Calculated properties

We ran r2SCAN-L on Ga3As2Sb (space group P3m1) and found that its E_form is -0.32 eV atom⁻¹.
When Ti3ZnC (space group Pm-3m) is calculated with DFT-r2SCAN, the E_form is -0.60 eV atom⁻¹.
We ran MACE-MPA-0 (machine-learned potential) on Zr6Nb (space group R-3) and found that its E_form is 0.06 eV atom⁻¹.
When AlZr₃ (space group P6₃/mmc, No. 194) is calculated with SG4, the E_form is -0.30 eV atom⁻¹.
We ran DFT (LDA) on Zr2Cu2Ag2InAl (space group P-4m2) (remark: doubtful: it includes the strain energy of another functional's geometry) and found that its E_form is -0.23 eV atom⁻¹.
We ran SevenNet-l3i5 (machine-learned potential) on CsK₂ScP₂O₈ (space group P-3m1, No. 164) and found that its E_form is -2.56 eV atom⁻¹.
When Ba₂Bi₂O₂Te₃ (space group C2/m, No. 12) is calculated with DFT (LDA) (remark: doubtful: it includes the strain energy of another functional's geometry), the E_form is -1.51 eV atom⁻¹.
When Rb2Na2STe (space group P4mm) is calculated with DFT-PBEsol, the E_form is -1.01 eV atom⁻¹.
We ran DFT (LDA) on CoNiB2 (space group Amm2) (remark: doubtful: it includes the strain energy of another functional's geometry) and found that its E_form is -0.36 eV atom⁻¹.
We ran SevenNet-0 (machine-learned potential) on BaCdOSe (space group P6₃mc, No. 186) and found that its E_form is -1.68 eV atom⁻¹.
We ran DFT-PBEsol on LiC₂S₂ (space group C2/m, No. 12) and found that its E_form is -0.07 eV atom⁻¹.
We ran BEEF-vdW on Mg₃TiIr₄ (space group P4/mmm, No. 123) and found that its E_form is -0.56 eV atom⁻¹.
We ran LAK on Ti3NbCN3 (space group Pmm2) (remark: doubtful: it includes the strain energy of another functional's geometry) and found that its E_form is -1.48 eV atom⁻¹.
We ran rVV10 on Ta₄Se₃S₅ (space group Cm, No. 8) and found that its E_form is -0.98 eV atom⁻¹.
We ran r2SCAN+SOC on LaPdGa2Si (space group I4mm) and found that its E_form is -0.80 eV atom⁻¹.
When SnZn3Te4 (space group P-43m) is calculated with mBEEF, the E_form is -0.30 eV atom⁻¹.
When CsRbHfBr₄I₂ (space group Cm, No. 8) is calculated with DFT-r2SCAN, the E_form is -1.87 eV atom⁻¹.
We ran vdW-DF-cx on Ba₃Mg₂CdO₆ (space group C2, No. 5) (remark: doubtful: it includes the strain energy of another functional's geometry) and found that its E_form is -2.48 eV atom⁻¹.
When TiRhAl₅ (space group P4/mmm, No. 123) is calculated with DFT-r2SCAN, the E_form is -0.61 eV atom⁻¹.
When La₂InSi (space group Amm2, No. 38) is calculated with BEEF-vdW, the E_form is -0.55 eV atom⁻¹.
When HfIn₅Pt₄ (space group C2/m, No. 12) is calculated with DFT-PBEsol, the E_form is -0.57 eV atom⁻¹.
We ran WC on TiNb₂Si₂ (space group P4/mbm, No. 127) (remark: doubtful: it includes the strain energy of another functional's geometry) and found that its E_form is -0.80 eV atom⁻¹.
We ran DFT-HSE06 on In₃Al₂N₅ (space group I-4m2, No. 119) and found that its E_form is -0.48 eV atom⁻¹.
When InGa4AlNSb5 (space group Cm) is calculated with LAK (remark: doubtful: it includes the strain energy of another functional's geometry), the E_form is -0.15 eV atom⁻¹.
We ran DFT-r2SCAN on CdHgC₄N₄Se₄ (space group I-4, No. 82) and found that its E_form is 0.21 eV atom⁻¹.
When SrCa3Sn2O8 (space group Pm) is calculated with DFT-HSE06, the E_form is -2.49 eV atom⁻¹.
When Ga₄BNP₄ (space group R3m, No. 160) is calculated with DFT-r2SCAN, the E_form is -0.28 eV atom⁻¹.
When Mg3MnSe2Te2 (space group R3m) is calculated with PET-OMat-S+D3(BJ) (machine-learned potential) (remark: not the ground state), the E_form is -0.81 eV atom⁻¹.
When SrRuIrO₆ (space group P312, No. 149) is calculated with DFT-PBEsol, the E_form is -1.43 eV atom⁻¹.
When Hf2SnS3Te3 (space group P3m1) is calculated with vdW-DF3-opt2, the E_form is -0.91 eV atom⁻¹.
We ran MACE-MPA-0 (machine-learned potential) on Cu₂SnSb (space group R-3m, No. 166) and found that its E_form is 0.17 eV atom⁻¹.
When BaZnGa2Al (space group I-4m2) is calculated with DFT (LDA), the E_form is -0.40 eV atom⁻¹.